{"formula": "film of Ag(111) on Sr-terminated SrHfO3(101)", "xc": "r²SCAN+rVV10", "interlayer distance at the interface [angstrom]": 2.61}
{"formula": "film of Mg(0001) on MgF2(101)", "xc": "r²SCAN+rVV10", "interlayer distance at the interface [angstrom]": 2.09}
{"formula": "film of Ni(001) on ThO2(111)", "xc": "r²SCAN+rVV10", "interlayer distance at the interface [angstrom]": 1.76}
{"formula": "Rh(001) on ZnO(11−20) (wurtzite structure)", "xc": "r²SCAN+rVV10", "interlayer distance at the interface [angstrom]": 1.95}
{"formula": "film of Ir(111) on HfSiO4(101)", "xc": "r²SCAN+rVV10", "interlayer distance at the interface [angstrom]": 2.32}
{"formula": "film of Pd(001) on Y2O3(110)", "xc": "r²SCAN+rVV10", "interlayer distance at the interface [angstrom]": 2.19}
{"formula": "film of Nb(110) on β-gallia-structured Al2O3(100)", "xc": "r²SCAN+rVV10", "interlayer distance at the interface [angstrom]": 2.45}
{"formula": "film of Pt(001) on ZrSiO4(101)", "xc": "r²SCAN+rVV10", "interlayer distance at the interface [angstrom]": 2.16}
{"formula": "Hf(0001) on SrHfO3(001) (orthorhombic perovskite structure)", "xc": "r²SCAN+rVV10", "interlayer distance at the interface [angstrom]": 1.33}
{"formula": "film of Fe(110) on MgCO3(10−14)", "xc": "r²SCAN+rVV10", "interlayer distance at the interface [angstrom]": 2.27}
{"formula": "film of Ir(001) on ThO2(110)", "xc": "r²SCAN+rVV10", "interlayer distance at the interface [angstrom]": 2.26}
{"formula": "film of Ir(001) on Nb2O5(100)", "xc": "r²SCAN+rVV10", "interlayer distance at the interface [angstrom]": 1.59}
{"formula": "film of TiN(001) on Sr-terminated SrHfO3(101)", "xc": "r²SCAN+rVV10", "interlayer distance at the interface [angstrom]": 2.31}
{"formula": "film of Y(0001) on Sc2O3(110)", "xc": "r²SCAN+rVV10", "interlayer distance at the interface [angstrom]": 1.81}